1. orthorhombic manganese germanide (Mn₈Ge) (Fmmm, orthorhombic), (010) surface: DFT (r2SCAN) surface energy 1.50 J/m2